DFT results

We ran RPBE//rev-vdW-DF2 on the reaction RuCp2* → Ru(Cp)* + (Cp)* on Ru(0001) precovered with 10.1 H per nm² (slab area 1.59 × 10⁻¹⁴ cm² per cell) (remark: the search may have missed a lower arrangement of the layer; DFT didn't follow the whole path; the reactant is unbound in this method, so this means little) and found that its transition-state energy relative to the adsorbed reactant is 1.62 eV.
When breakdown of CH3CO already adsorbed on iridium (111) into CH3* and CO* is calculated with RPBE//rev-vdW-DF2, the transition-state energy relative to the adsorbed reactant is 1.35 eV.
We ran r²SCAN+rVV10//rev-vdW-DF2 on Mo(NH)Cl3* dissociation to MoCl3* + NH* on β-Mo2N(001) (Mo/N termination) (remark: the same calculation in rev-vdW-DF2 missed its lab check; the program warned about an electronic state; a much lower path may exist) and found that its transition-state energy relative to the adsorbed reactant is 1.35 eV.
We ran RPBE//rev-vdW-DF2 on the reaction Al(CH3)3* → Al(CH3)2* + CH3* on Al/Ni-terminated NiAl(110) and found that its transition-state energy relative to the adsorbed reactant is 0.19 eV and its ETS − E(gas-phase reactant) is 0.24 eV.
When *SiH3N(CH3)2 → *SiH2N(CH3)2 + *H over Mo(110) is calculated with r²SCAN+rVV10//rev-vdW-DF2 (remark: the same calculation in rev-vdW-DF2 missed its lab check; it probably has a faster way to split), the transition-state energy relative to the adsorbed reactant is 0.04 eV and the ETS − E(gas-phase reactant) is -3.30 eV.
We ran rev-vdW-DF2 on *CH3 → *CH2 + *H over Cu(111) (remark: this method missed its lab check) and found that its transition-state energy relative to the adsorbed reactant is 1.39 eV.
When *CFO → *CO + *F over Rh(111) is calculated with rev-vdW-DF2 (remark: this method missed its lab check; the saddle is mainly another motion than the bond's breaking), the transition-state energy relative to the adsorbed reactant is 0.27 eV.
We ran RPBE//rev-vdW-DF2 on bond scission in adsorbed SiClF3 yielding SiClF2* + F* on the Ni/Si termination of NiSi(010) (Miller indices for b < a < c) (remark: the reactant is unbound in this method, so this means little) and found that its transition-state energy relative to the adsorbed reactant is 1.04 eV.
We ran RPBE//rev-vdW-DF2 on the reaction SiI2N(CH3)2* → N(CH3)2* + SiI2* on Si-terminated C54-TiSi2(111) and found that its transition-state energy relative to the adsorbed reactant is 0.46 eV.
We ran optB88-vdW//rev-vdW-DF2 on the decomposition of adsorbed Ir(CH3C(O)CHC(CH2)O)(CO)2 to adsorbed Ir(CO)2 and CH3C(O)CHC(CH2)O species on the Al/Ir-terminated (110) surface of IrAl (remark: the same calculation in rev-vdW-DF2 missed its lab check) and found that its transition-state energy relative to the adsorbed reactant is 1.03 eV.